Simulation summary

Al$_3$As$_4$Ga (P-43m) was studied in PBEsol, where its lattice parameter a equals 5.677 Å, its calculated density equals 4.087 g/cm3, its average nearest-neighbor distance ⟨d$_{NN}$⟩ equals 2.458 Å, its minimum first-shell coordination distance d$_{min}$ of Ga equals 2.459 Å and its d$_{max}$ from Ga to its first coordination shell equals 2.459 Å.
Within PBE, GeNb$_3$SnV$_3$ (Pmm2) (-0.8% uniaxial strain along [010]) is found to have a lattice parameter a of 5.099 Å, a cell parameter along the b axis of 5.094 Å, a unit-cell edge length c of 5.013 Å, a calculated density of 7.942 g/cm3, an average nearest-neighbor distance ⟨d$_{NN}$⟩ of 2.527 Å and a minimum first-shell coordination distance d$_{min}$ of Sn of 2.829 Å.
Within PBE, InN$_2$Y (P4/nmm) (-0.75% biaxial strain in the (001) plane) is found to have a lattice parameter a of 3.418 Å, a unit-cell edge length c of 9.475 Å, a calculated density of 6.954 g/cm3, an average nearest-neighbor distance ⟨d$_{NN}$⟩ of 2.322 Å, a minimum first-shell coordination distance d$_{min}$ of N of 2.258 Å and a d$_{max}$ from N to its first coordination shell of 2.444 Å.
MoS$_4$W (P-6m2) (+1% uniaxial strain along [1-100]) was studied in PBE+D3(BJ), where its lattice parameter a equals 3.173 Å, its unit-cell edge length c equals 12.09 Å, its calculated density equals 6.471 g/cm3, its average nearest-neighbor distance ⟨d$_{NN}$⟩ equals 2.403 Å, its minimum first-shell coordination distance d$_{min}$ of W equals 2.407 Å and its d$_{max}$ from W to its first coordination shell equals 2.415 Å.